Calculated properties

Task: estimate the r²SCAN result for an O atom (bonded to 1 In, 1 Ga and 1 Zn; 2.93 Å from the defect) at an O vacancy holding two H (charge +2; as one H on metal and a hydroxyl; the missing O was bonded to 3 In; nearest metals In at 2.0 Å, In at 2.1 Å, In at 2.3 Å, Zn at 3.1 Å and In at 3.2 Å) in amorphous InGaZnO4 (remark: not checked against measurements; a learned potential made the glass; without the cell's charged background, about 0.2 eV higher per unit of positive charge; with the core hole its sign may differ).
Answer: O 1s binding energy shift in the initial-state approximation, relative to the O mean in the pristine film 0.14 eV and initial-state chemical shift of the O 1s XPS binding energy from the same atom's defect-free value 0.14 eV